Formula & Space group & System & Functional & Remark & Result \\
\hline
V_Ga near the interface of SiO2 on polar GaN surfaces & - & 3.9 Å into the GaN from interface 2, the N face, (000-1), of GaN against SiO2, at a site bonded to 4 N & TASK & one site in one model; not converged with the cell's size; an unsure charge correction; the same calculation in HSE06 missed its lab check & -2/-3 CTL relative to the GaN VBM 1.39 eV \\
amorphous In2O3 network & - & reaction In-O + H2S → In-SH + H-O of one molecule with one In-O bond, at one 2.32 Å bond picked for a low product, with the attacked In bonded to 5 O, and the leaving O to 4 In at angles of 90°, 105° and 135° to the bond & r²SCAN+rVV10 & a learned potential made the glass; other bonds change too; the molecule falls apart with no barrier; includes a lasting rearrangement of the glass & ΔZPE of reaction (vs. free molecule + bare glass) 0.21 eV \\
diffusion of the interstitial O along the coincidence interface of tetragonal WSi2(110) with Ta-terminated WC-type TaN(0001) & - & matched at 4:9 surface cells, rotated by 0.2°, TaN strained by 3.1% and 2.3% & RPBE & the same calculation in r2SCAN missed its lab check; an idealized interface & migration energy along [-111] 2.29 eV; migration energy in the plane, orthogonal to [-111] 2.29 eV; excess migration barrier over bulk for the easiest direction 1.41 eV; migration barrier in the easiest direction minus the bulk's, plus the segregation energy -2.52 eV \\
O vacancy near the interface of SiO2 on both polar faces of 4H-SiC & - & 5.2 Å into the amorphous SiO2 from interface 1, the Si face, (0001), of 4H-SiC against SiO2, total charge 0, reaction: Si-Si + NH3 → Si-NH2 + H-Si & HSE06 & one path at one site in one model; an end point may not be fully relaxed; the path dips below its start; the reactants have a lower arrangement; not checked against measurements & ΔE‡ (forward) 0.73 eV; reaction energy -1.57 eV \\
MoI4 + Si2H6 → Mo(SiH3)2I4 (gas phase, oxidative addition) & - & - & PBE0-D3(BJ)//ωB97X-D3(BJ) & the same calculation in ωB97M-V missed its lab check on transition metals' reaction enthalpies; a species has a lower, rearranged form & enthalpy change from reactants to products at 298 K 98.4 kJ/mol \\
HF(aq) cleavage of Si-O in Si(CH2CH2CF3)(OH)2-OSiH3, a model cluster for a low-k film or a monolayer of silane & - & 3 further explicit waters, etchant at 1 mol/L, an alternative to the lowest path found, associative path & ωB97M-V/SMD//B3LYP-D4 & this method missed its lab check & activation free energy at 25 °C (largest rise from the reactants or any earlier minimum) 68.1 kJ/mol \\
amorphous SiO2 with 4.1 F/nm² & - & etch step (*O)SiF3 + Cl2(g) → *OCl + SiClF3(g) (Cl2 breaking the last Si-O back bond; once the site has reacted with 2 HF), at a site where one Si atom starts bonded to F at 1.56, F at 1.57, F at 1.57, O at 1.60 Å, 1.45 nm² cell & r²SCAN+rVV10 & one patch of a glass that a learned potential made; one site of one small amorphous model; the surface is metastable, as it has a lower form & zero-point correction to the activation barrier from the adsorbed state -0.01 eV; ZPE correction to ETS (referenced to separated reactants) 0.01 eV; ZPE correction to E_ads before reaction 0.02 eV; ZPE correction to the reaction energy (separated reactants → separated products) -0.02 eV \\
GaF3 (bulk) & R-3c & etch reaction GaF3(s) + 2 Hacnac(g) → GaF(acnac)2(g) + 2 HF(g) (acnac = 4-iminopent-2-en-2-olate) & r²SCAN+rVV10 & - & overall reaction energy per atom removed 1.71 eV \\
monoclinic BiSbTe3 & P2/m & Pt_Sb defect, an ordered alloy, with the pure elements as reservoirs & HSE06 & an unsure finite-size correction; a hybrid suits this metal reservoir poorly; not checked against measurements & defect formation energy at mid-gap 0.03 eV; equilibrium charge state for a mid-gap Fermi level 1 e; ΔEf(q = +1) with the Fermi energy at the VBM -0.29 eV; ΔEf(q = -1) with the Fermi energy at the VBM 0.40 eV \\
GaN & F-43m & in tension along [110], other stresses relaxed & r2SCAN & - & transverse strain perpendicular to the loading direction and to [001] at 1% tensile strain 0.1 %; transverse strain perpendicular to the loading direction and to [001] at 2.5% tensile strain 0.2 %; transverse strain perpendicular to the loading direction and to [001] at 5% tensile strain 0.5 %; transverse strain perpendicular to the loading direction and to [001] at 7.5% tensile strain 0.7 %; transverse strain perpendicular to the loading direction and to [001] at 10% tensile strain 1.0 %; transverse strain perpendicular to the loading direction and to [001] at 12.5% tensile strain 1.3 % \\
amorphous Ga-Zn-O with Ga:Zn = 1:1 & - & Zn atom (bonded to 5 O at 1.92 to 2.36 Å), defect-free, quenched sample 4 & r2SCAN & such values missed their lab check; a learned potential made the glass & electric quadrupole interaction constant C_Q(⁶⁷Zn) 16.5 MHz; EFG asymmetry parameter η 0.68 \\
amorphous Y2Si2O7 network & - & one Ne atom, at one cell's lowest site, centred 2.56 Å from the nearest atom of the undisturbed glass, closest contact Ne to O 2.64 Å & rev-vdW-DF2 on r²SCAN+rVV10 geometries & not checked against measurements; a learned potential made the glass & E(host + dissolved gas) − E(host) − E(free gas) 0.11 eV \\
reaction Si2H6* → 2 SiH3* on Si-terminated CoSi2(111) precovered with 2.7 (Cp) per nm² & - & 1.49 nm² cell & harmonic transition-state theory on RPBE//rev-vdW-DF2 & the barrier may be far too high, as the path may not begin at the reactant's lowest pose; the layer rearranges into a higher form than its reference, and a lower one may exist; the search may have missed a lower arrangement of the layer; the reactant is unbound in this method, so this means little & lg(k_fwd/s⁻¹) at 200 °C -7.2; lg(k_fwd/s⁻¹) at 300 °C -4.0; lg(k_fwd/s⁻¹) at 400 °C -1.8 \\
clean iridium (111) surface & - & ordered monolayer of the amine C6H7N (R-NH2 → RNH2*, R = phenyl), 3.93 molecules per nm², 2 per cell & rev-vdW-DF2 & this kind of calculation missed its lab check; such changes were mostly too negative & work function change upon coating -2.65 eV \\
amorphous In-Ga-Zn oxide (In:Ga:Zn = 3:2:1) & - & O atom (bonded to 2 In, 1 Ga and 1 Zn; 2.74 Å from the defect) at interstitial H (charge -1; as a hydroxyl; nearest metals Zn at 2.2 Å, Zn at 2.4 Å, Zn at 2.5 Å, In at 3.0 Å and In at 3.1 Å) & r2SCAN & such values missed their lab check; a learned potential made the glass; the structure isn't a minimum in HSE06; it may ionize in a larger cell; metals trap two of the electrons, and in HSE06 such forms are almost never as stable as charge +1 & C_Q(¹⁷O) 3.87 MHz; EFG asymmetry parameter η 0.34 \\
diamond (110) face with all other surface sites capped by H atoms & - & reaction H(g) + SiH2Cl* → SiH2* + HCl(g) (abstraction by a radical) at a surface C atom, a neighbouring C bears H, 1.07 nm² cell & ωB97M-V//r²SCAN+rVV10 & not checked against measurements & binding energy before reaction (negative if bound) 0.03 eV; reaction energy with both reactants and products at infinite separation 0.15 eV; reaction energy excluding product desorption (separated reactants to adsorbed products) -0.02 eV; energy required to desorb the gaseous product 0.17 eV \\
ferroelectric orthorhombic HfO2 & - & Zr_Hf defect, charge -1, spin 1/2, about C1 symmetry, nucleus: Hf with 7 O at 2.04 to 2.27 Å, 3.52 Å from the atom with the most spin & HSE06 & hardly checked against measurements for such a metal; the electron may be partly the host's own; the isotropic part lacks core polarization & smallest-magnitude principal value of the ¹⁷⁷Hf hyperfine tensor 14.8 MHz; ¹⁷⁷Hf principal hyperfine coupling constant (middle by magnitude) 15.6 MHz; ¹⁷⁷Hf HFC principal value Aii (greatest in magnitude) 16.4 MHz \\
HfZrO4 & Pc & Ta_Hf–Al_Hf center, polar orthorhombic phase, Hf and Zr in alternate (001) planes, charge +1, spin 1/2, about C1 symmetry, nucleus: Hf with 7 O at 2.02 to 2.47 Å, 2.47 Å from the atom with the most spin & HSE06 & the isotropic part lacks core polarization & isotropic hyperfine coupling constant of ¹⁷⁷Hf -9.12 MHz; ¹⁷⁷Hf anisotropic hyperfine parameter b (A∥ = a + 2b) 0.26 MHz \\
cubic MgZn7Se8 & F-43m & Ge_Mg defect, an ordered alloy, in the growth that favours it most, with chemical potentials relative to the elements of 0 eV for Ge and -2.42 eV for Mg & r²SCAN with HSE06 band edges & not checked against measurements & ΔEf(q = +2) with the Fermi energy at the VBM -1.39 eV; ΔEf(q = +1) with the Fermi energy at the VBM -0.23 eV; ΔEf(q = 0) with the Fermi energy at the VBM 1.25 eV; defect formation energy at mid-gap 1.02 eV \\
a-In-Hf-O (In:Hf = 5:1) containing an H_i defect & - & 155-atom sample no. 3, Fermi level at the conduction band minimum, against ½H2 & HSE06 & a learned potential made the glass; the activation energy is too high, to judge by measurements on In-Ga-Zn oxides & sum of the lowest formation energy and the long-range migration barrier, charge +1 0.32 eV \\
2H-AlN & - & H_i–Hf_Al center, in its lowest form at each charge & HSE06 & a charge isn't stable at this strain; not checked against measurements & defect level E(0/-1) − Ev, (001) biaxial strain of +2% 5.237 eV \\
orthorhombic TiSi & Pnma & Cu diffusing by the vacancy mechanism, on Ti's site, paired with a vacancy of Ti, axes b < c < a & optB86b-vdW on r²SCAN geometries & not checked against measurements & Eb(solute–vacancy), with Eb > 0 for attraction 0.26 eV \\
the reaction Ru(Me-amd)2(CO)2* → Ru(CH3NC(CH3)NCH2)(Me-amd)(CO)2* + H* on Ru(10-15) precovered with 11.8 H per nm² & - & 1.69 nm² cell, Me-amd: N,N'-dimethylacetamidinate & r²SCAN+rVV10//rev-vdW-DF2 & the same calculation in rev-vdW-DF2 missed its lab check on clean surfaces' barriers; it binds differently on the clean surface & coverage-induced shift of the transition-state energy from its clean-surface value, both relative to the gas phase 1.58 eV \\
Ge solute atom at the [1-10]-axis Σ11 symmetric tilt CSL boundary on the (113) plane of fcc Rh & - & substituting on the most compressed Rh site, one solute atom per 0.84 nm² & r2SCAN & this method missed its lab check & segregation energy ΔE_seg from a bulk Rh substitutional site (negative if bound) 0.00 eV \\
interstitial O near the interface of Al2O3 on GaN(0001) & - & 5.4 Å into the GaN from interface 2, the N face, (000-1), of GaN against Al2O3, bonded to 4 Ga at charge +2, bonded to 2 Ga + 1 N at charge 0 & HSE06 & one site in one model; shallow levels aren't counted; includes a wider rearrangement of the stack; the defect moves or rebonds away from this site & equilibrium trap charge state with the Fermi level at Ev of GaN 2 e; stable charge q at the GaN conduction-band edge Fermi level position 0.00 e \\
amorphous form of Ga2O3 & - & Ga atom (bonded to 5 O; to 4 O without the defect; 3.24 Å from the defect) at an O vacancy (charge +2; the missing O was bonded to 3 Ga; nearest metals Ga at 1.9 Å, Ga at 2.2 Å, Ga at 2.9 Å, Ga at 3.0 Å and Ga at 3.2 Å) & r2SCAN & such values missed their lab check; a learned potential made the glass; includes a lasting rearrangement of the glass & ⁷¹Ga C_Q -13.0 MHz; EFG asymmetry parameter η 0.83 \\
trigonal V2N & P-31m & Ag_V defect & r2SCAN & not checked against measurements & solution energy of Ag relative to bulk Ag and bulk V 4.37 eV \\
4H-SiC & P63mc & Nb_Si defect, 4H polytype, quasi-cubic (k) Si site, neutral, 1 unpaired electron, 1e20 defects/cm³ & HSE06 (partly with r²SCAN force constants) + T-matrix and Boltzmann transport & the same calculation in r2SCAN missed its lab check; leaves out scattering by the defect's spin or reorientation; rough, as its electronic state depends on the k-points; the force constants are rough & mode-averaged phonon-defect scattering rate at ν = 2 THz 14 ns⁻¹; mode-averaged phonon-defect scattering rate at ν = 3 THz 39 ns⁻¹; mode-averaged phonon-defect scattering rate at ν = 4 THz 250 ns⁻¹; mode-averaged phonon-defect scattering rate at ν = 6 THz 150 ns⁻¹; mode-averaged phonon-defect scattering rate at ν = 8 THz 100 ns⁻¹; mode-averaged phonon-defect scattering rate at ν = 12 THz 87 ns⁻¹ \\
Ta diffusion along the Σ3 (112)[1-10] symmetric tilt grain boundary in bcc Mo & - & - & RPBE & the same calculation in r2SCAN missed its lab check & Ta–V pair migration energy along [1-10] (Mo sites) 1.32 eV; Ta–V pair migration energy along [11-1] (Mo sites) 1.20 eV \\
rutile (TiO2) & - & Pt_Ti defect, net spin 0 μB at charge 0 and 1 μB at charge -1 & HSE06 + one-dimensional multiphonon theory & depends on the cell's size; from an extrapolated curve; such values missed their lab check badly, and real capture can be far faster & direct multiphonon-emission cross section for conduction-band electron capture at room temperature, q = 0 2.9e-15 cm²; direct multiphonon-emission cross section for conduction-band electron capture at 150 K, q = 0 4.6e-15 cm²; direct multiphonon-emission cross section for conduction-band electron capture at 450 K, q = 0 2.2e-15 cm²; electron capture coefficient Cn at room temperature by direct multiphonon capture, initial charge state 0 3.6e-08 cm³/s; apparent activation energy for thermally activated electron capture, from σn(T) near 300 K, capture at charge 0 -0.02 eV \\
rocksalt MgO & - & Cr_Mg defect, net spin 2 μB at charge +2 and 3 μB at charge +1 & HSE06 & such barriers missed their lab check, and real ones can be far lower & classical hole capture barrier at charge +1 from the configuration coordinate diagram 0.08 eV; Marcus hole-capture barrier, q = +1 0.08 eV \\
Ir(PF3)/IrSi(011) (b < a < c setting, Si-terminated) with 16.5 Si/nm² preadsorbed & - & 1.57 nm² cell & rev-vdW-DF2 & the surface itself rearranges; the layer rearranges into a higher form than its reference, and a lower one may exist & minimum bond length from adsorbed-species iridium to surface silicon 2.33 angstrom; adsorbate Ir–P bond length 2.23 angstrom; adsorbate F–P bond length 1.58 angstrom \\